DFT results

- Hf3ZrN4 (Pm-3m): r2SCAN density 12.16 g/cm^3, formation energy ΔEcp relative to the most competing phases 58 meV atom⁻¹, density of states at the Fermi energy 0.30 per eV per atom
- K2S3 (Cmc2_1): r2SCAN density 2.12 g/cm^3, cohesion energy 3.07 eV atom⁻¹; vs experimental value: density = 2.12 g/cm³ (directly measured, not X-ray density)
- KLiO (P4/nmm): r2SCAN density 1.94 g/cm^3, formation energy ΔEcp relative to the most competing phases 148 meV atom⁻¹, cohesion energy 3.18 eV atom⁻¹
- CaBeI4 (Pmn2_1): r²SCAN+rVV10 density 4.21 g/cm^3, formation energy ΔEcp relative to the most competing phases 78 meV atom⁻¹, cohesion energy 3.16 eV atom⁻¹
- SrBC3N3 (R-3c): r2SCAN density 2.58 g/cm^3, formation energy ΔEcp relative to the most competing phases 547 meV atom⁻¹, cohesion energy 5.94 eV atom⁻¹
- Ru3RhGe4 (R3): r2SCAN density 10.04 g/cm^3, formation energy ΔEcp relative to the most competing phases 43 meV atom⁻¹, cohesion energy 5.28 eV atom⁻¹, density of states at the Fermi energy 0.36 per eV per atom
- PdAlSi (F-43m): PBE density 5.41 g/cm^3, formation energy ΔEcp relative to the most competing phases 117 meV atom⁻¹, cohesion energy 4.39 eV atom⁻¹, density of states at the Fermi energy 0.34 per eV per atom
- Tl5S2I (I4/mcm): r2SCAN density 7.86 g/cm^3, formation energy ΔEcp relative to the most competing phases 26 meV atom⁻¹, cohesion energy 2.69 eV atom⁻¹
- TaI2Cl2 (Immm): optB86b-vdW density 5.60 g/cm^3, formation energy ΔEcp relative to the most competing phases -14 meV atom⁻¹
- GaSeCl (Pnnm): r²SCAN+rVV10 density 4.07 g/cm^3, formation energy ΔEcp relative to the most competing phases -44 meV atom⁻¹, cohesion energy 3.39 eV atom⁻¹; vs experimental value: GaSeCl (phase not stated): density = 3.54 g/cm³
- CuGaGeS4 (I-4): r2SCAN density 3.86 g/cm^3, formation energy ΔEcp relative to the most competing phases -4 meV atom⁻¹; vs experimental value: CuGaGeS4 (tetragonal): density = 3.83 g/cm³ (directly measured density)
- Li2BeSi (F-43m): r2SCAN density 1.79 g/cm^3, formation energy ΔEcp relative to the most competing phases 51 meV atom⁻¹, cohesion energy 3.08 eV atom⁻¹